We ran DFT (r2SCAN) on triclinic BaMg3GeN4 in No. 2 and found that its K0 is 118 GPa.

When tetragonal iron(III) tellurate (Fe2TeO6) in No. 136 is calculated with DFT (r2SCAN), the G-modulus is 98 GPa and the Young's modulus of elasticity is 252 GPa.

When monoclinic Y4GaTe3 in No. 13 is calculated with DFT (r2SCAN), the G-modulus is 36 GPa and the Young's modulus of elasticity is 90 GPa.

We ran DFT (r2SCAN) on orthorhombic ZnAlON in No. 31 and found that its mean atomic volume is 11.4 Å^3/atom.

When orthorhombic CaBe3O4 in No. 40 is calculated with DFT (r2SCAN), the net spin moment is 0.00 Bohr magnetons per atom.

We ran hybrid DFT (HSE06) on monoclinic arsenic(III) telluride (As2Te3) in No. 14 and found that its theoretical minimum vertical gap between the valence and conduction bands is 1.29 eV and its theoretical energy gap including spin-orbit interaction is 1.07 eV. In the lab, it shows a band gap of 1.0 eV.

We ran DFT (r2SCAN) on tetragonal MgCoSi in No. 129 and found that its formation energy from the elements is -0.32 eV per atom.

When Sc2MgC in P4/nmm is calculated with DFT (r2SCAN), the K0 is 71 GPa.

We ran DFT (r2SCAN) on monoclinic Na7Ti12O28 in No. 6 and found that its theoretical bandgap energy is 1.44 eV.

We ran DFT (r2SCAN) on cubic ScTa3N6 in No. 206 and found that its G-modulus is 120 GPa and its Young's modulus of elasticity is 312 GPa.

When orthorhombic Ag2BiCuAl4O12 in No. 71 is calculated with hybrid DFT (HSE06), the theoretical minimum vertical gap between the valence and conduction bands is 2.36 eV and the ρ is 6.83 g/cm³.

When tetragonal K2Cu2HfTe4 in No. 132 is calculated with DD-r²SCANH with spin-orbit coupling, the DD-r²SCANH Eg(min. direct) − Eg(fundamental) is 0.11 eV.

We ran hybrid DFT (HSE06) on rhombohedral ZnHf(BO3)2 in No. 148 and found that its mean atomic volume is 9.9 Å^3/atom.

When the (110) surface plane of orthorhombic tetraphosphorus hexaoxide (P4O6) in No. 63 (alt. termination) is calculated with DFT (r2SCAN), the γ_surf is 0.06 J m⁻².

When tetragonal Cs2CoO2 in No. 139 is calculated with r²SCAN+rVV10, the G-modulus is 10 GPa and the Young's modulus of elasticity is 28 GPa.

We ran RPBE on the (100) surface plane of tetragonal La4SnSb2 in No. 122 and found that its E_ads(N) from RPBE is -2.13 eV.

When the point defect Rb_Sr in rhombohedral BaSr3Te2Se2 in No. 166 is calculated with the study of a defect (r²SCAN, against HSE06's band edges, with one trapped carrier's self-interaction removed), the defect formation energy E_f (EF at midgap, most favorable chemical potentials) is 0.31 eV.

We ran r²SCAN+rVV10 on In in Cmcm and found that its G-modulus is 11 GPa. Measurements on In (I4/mmm) find a shear modulus of 3.6 GPa.

When Sb2TeSe2 in Pnma is calculated with r²SCAN+D4, the net spin moment is 0.00 Bohr magnetons per atom.

We ran DFT (r2SCAN) on the (031) surface plane of orthorhombic Ni3GaGe2Si3 in No. 44 (treated as non-magnetic) and found that its γ_surf is 1.05 J m⁻².

We ran DFT (r2SCAN) on the (01-18) surface plane of rhombohedral AgTcO3 in No. 167 and found that its workfunction is 4.99 eV.

We ran DFT (r2SCAN) on the (001) surface plane of monoclinic Ag2TaNbO6 in No. 12 and found that its γ_surf is 0.63 J m⁻².

We ran DFT (r2SCAN) on rhombohedral hafnium carbodiimide (Hf(CN2)2) in No. 148 and found that its formation energy from the elements is -0.55 eV per atom.

When the point defect Va_Cu (q = 0) in monoclinic AgCu3Mo2Te8 in No. 5 (Cu-rich) is calculated with DFT (r2SCAN), the formation enthalpy is 1.10 eV.

We ran DFT (r2SCAN) on Al3BN4 in Pc and found that its formation energy from the elements is -1.34 eV per atom.

We ran r²SCAN+rVV10 on the point defect Va_Ag (q = 0) in monoclinic Ag2HgGeTe3Se in No. 8 and found that its net magnetic moment of the vacancy supercell relative to the pristine supercell is 0.00 Bohr magnetons.

We ran DFT (r2SCAN) on the (0001) surface plane of hexagonal dilithium peroxide and found that its γ_surf is 0.97 J m⁻².

When orthorhombic TcSb2 in No. 58 is calculated with DFT (r2SCAN), the K0 is 113 GPa.

We ran DFT (r2SCAN) on rhombohedral MoSi2P4 in No. 160 and found that its formation energy from the elements is -0.36 eV per atom.

When tetragonal La2InH2 in No. 139 is calculated with r²SCAN+rVV10, the G-modulus is 26 GPa and the Young's modulus of elasticity is 67 GPa.

We ran r²SCAN+rVV10 on orthorhombic LiMg2AlTe4 in No. 31 and found that its net spin moment is 0.00 Bohr magnetons per atom.

We ran DFT (r2SCAN) on the point defect Va_O (q = 0) in tetragonal Co2GaO6 in No. 136 and found that its net magnetic moment of the vacancy supercell relative to the pristine supercell is -2 Bohr magnetons.